DFT results

Calculations on monoclinic Ca₂AgGa₂ (C2/m, No. 12) with DFT-r2SCAN yield an ε_2^inter(0.5 eV) of 65, an ε_2^inter(0.75 eV) of 40, an ε_2^inter(1 eV) of 31, an ε_2^inter(1.25 eV) of 20, an ε_2^inter(1.5 eV) of 21 and an ε_2^inter(2 eV) of 15.

With DFT-r2SCAN, we obtain for cubic YZr₃N₄ (Pm3̄m, No. 221) an ε_2^inter(0.5 eV) of 3.5, an ε_2^inter(0.75 eV) of 12, an ε_2^inter(1 eV) of 2.6, an ε_2^inter(1.25 eV) of 1.2, an ε_2^inter(1.5 eV) of 0.63 and an ε_2^inter(2 eV) of 0.28.

With DFT-r2SCAN, we obtain for CaCu2AlSi (Imm2) an ε_2^inter(3 eV) of 12 and an ε_2^inter(5 eV) of 6.6.

With DFT-r2SCAN, we obtain for tetragonal La₂Zn₃GaGe₄ (P4̄m2, No. 115) an ε_2^inter(3 eV) of 18 and an ε_2^inter(5 eV) of 6.5.

Calculations on tetragonal SrNiGe₃ (I4mm, No. 107) with DFT-r2SCAN yield an ε_2^inter(0.5 eV) of 45, an ε_2^inter(0.75 eV) of 41, an ε_2^inter(1 eV) of 37, an ε_2^inter(1.25 eV) of 20, an ε_2^inter(1.5 eV) of 17 and an ε_2^inter(2 eV) of 21.

With r2SCAN+rVV10, we obtain for LaAuSb (P63/mmc) an ε_2^inter(3 eV) of 15 and an ε_2^inter(5 eV) of 8.5.

Calculations on orthorhombic HfZrNi (Fmmm, No. 69) with DFT-r2SCAN yield an ε_2^inter(0.5 eV) of 116, an ε_2^inter(0.75 eV) of 85, an ε_2^inter(1 eV) of 57, an ε_2^inter(1.25 eV) of 44, an ε_2^inter(1.5 eV) of 35 and an ε_2^inter(2 eV) of 22.

With DFT-r2SCAN, we obtain for orthorhombic BaSrPd₂As₄ (Amm2, No. 38) an ε_2^inter(3 eV) of 7.6 and an ε_2^inter(5 eV) of 7.5.

Calculations on monoclinic NiRhCu₂ (C2/m, No. 12) with DFT-r2SCAN yield an ε_2^inter(0.5 eV) of 95, an ε_2^inter(0.75 eV) of 67, an ε_2^inter(1 eV) of 45, an ε_2^inter(1.25 eV) of 35, an ε_2^inter(1.5 eV) of 26 and an ε_2^inter(2 eV) of 19.

With DFT-r2SCAN, we obtain for SrPdZn2In (Imm2) an ε_2^inter(3 eV) of 4.6 and an ε_2^inter(5 eV) of 4.1.

With DFT-r2SCAN, we obtain for tetragonal Ag₅ZnGa₈ (I4̄, No. 82) an ε_2^inter(0.5 eV) of 192, an ε_2^inter(0.75 eV) of 125, an ε_2^inter(1 eV) of 84, an ε_2^inter(1.25 eV) of 66, an ε_2^inter(1.5 eV) of 49 and an ε_2^inter(2 eV) of 24.

Calculations on orthorhombic Mg₅HfPd₆ (Immm, No. 71) with DFT-r2SCAN yield an ε_2^inter(0.5 eV) of 88, an ε_2^inter(0.75 eV) of 60, an ε_2^inter(1 eV) of 35, an ε_2^inter(1.25 eV) of 25, an ε_2^inter(1.5 eV) of 18 and an ε_2^inter(2 eV) of 12.